First-principles data

At the DFT (PBEsol) level, Pb3SnSe3Te [R3m] (-2% isotropic strain within the (0001) plane) shows a strain energy of 5.061 meV per atom and an average in-plane stress (tensile positive) of -1.385 GPa. At the PET-OMAD-S (machine-learned potential) level, Mg3ZnTe4 [P-43m] (+3% biaxial strain in the (111) plane) shows a strain energy of 11.74 meV per atom and an average in-plane stress (tensile positive) of 1.921 GPa. At the HISS level, In7N2P4As [R3m] (-1.5% uniaxial strain along [11-20]) shows a strain energy of 1.451 meV per atom and a tension-positive uniaxial stress of -1.542 GPa. At the r2SCAN+rVV10+SOC level, Mg2Zn3S4Te [R3m] (+1.5% biaxial (0001) strain at constant perpendicular cell length) shows a strain energy of 4.453 meV per atom and an average in-plane stress (tensile positive) of 2.055 GPa. According to DFT-LDA, MgGaAlSeS2Te [P1] (+0.8% isotropic strain within the (001) plane) has a strain energy of 0.476 meV per atom and an average in-plane stress (tensile positive) of 0.354 GPa. According to rev-vdW-DF2, In2Al2As3Sb [R3m] (+1% uniaxial strain along [1-100]) has a strain energy of 0.362 meV per atom and a tension-positive uniaxial stress of 0.570 GPa. At the DFT (PBEsol) level, Mg2SiO4 (dimagnesium silicate) [P-3m1] (under uniaxial strain of +3.6% in the [11-20] direction, other dimensions fixed) shows a strain energy of 6.676 meV per atom and a tension-positive uniaxial stress of 5.347 GPa. According to vdW-DF-C09, Hg2Zn3SSe4 [R3m] (+3.6% biaxial (11-20) strain at constant perpendicular cell length) has a strain energy of 27.79 meV per atom and an average in-plane stress (tensile positive) of 4.756 GPa. At the r2SCAN meta-GGA level, B1 gallium(III) nitride (+3% isotropic strain within the (110) plane) shows a strain energy of 28.42 meV per atom and an average in-plane stress (tensile positive) of 15.42 GPa. According to AM05, WZ aluminium arsenide (under uniaxial strain of +2.4% in the [0001] direction, other dimensions fixed) has a strain energy of 5.725 meV per atom and a tension-positive uniaxial stress of 3.315 GPa. According to PET-OMAD-S (machine-learned potential), In2Ga2N3As [Pmm2] (+1.2% isotropic strain within the (010) plane) has a strain energy of 2.803 meV per atom and an average in-plane stress (tensile positive) of 2.304 GPa. At the r2SCAN meta-GGA level, Cs2SeCl4Br2 [I4/mmm] (+1.5% isotropic strain within the (001) plane) shows a strain energy of 0.832 meV per atom and an average in-plane stress (tensile positive) of 0.262 GPa. According to SCAN+rVV10, HfSe2 (hafnium(IV) selenide) [R-3m] (-1.5% isotropic strain within the (0001) plane) has a strain energy of 5.660 meV per atom and an average in-plane stress (tensile positive) of -2.297 GPa. At the rVV10 level, Sb4S3SeTe2 [R3m] (+1.8% shear strain between [11-20] and [1-100]) shows a strain energy of 0.732 meV per atom and a shearing stress (τ) of 0.460 GPa. At the r2SCAN meta-GGA level, Sr3CaSe8 [P2] (+0.8% uniaxial deformation along [001]) shows a strain energy of 0.168 meV per atom and a tension-positive uniaxial stress of 0.235 GPa. At the rigid-ion Morse (force field) level, Ruddlesden-Popper Sr2TiO4 [I4/mmm] (+2.25% shear strain between [001] and [110]) shows a strain energy of 1.063 meV per atom and a shearing stress (τ) of 1.100 GPa.